First-principles data

tetragonal PdCo₃Fe₄ [I4/mmm, tetragonal], Ru-for-Co substitution (Ru_Co) (next to 4 Co and 8 Fe), on 1 of 12 sublattice sites by GGA-PBEsol -> electronic density of states near the Fermi level (within about 0.4 eV) 0.900 states/eV per atom, degree of spin polarisation around E_F -51.81 %, net spin magnetization integrated over the cell 65.47 μB, largest on-site spin moment 2.823 μB
rhombohedral RhRu₅ [R32, rhombohedral], neutral missing Ru atom (V_Ru) (next to 2 Rh and 10 Ru), cell size N_atoms = 24 by HSE12s -> electronic density of states near the Fermi level (within about 0.4 eV) 0.786 states/eV per atom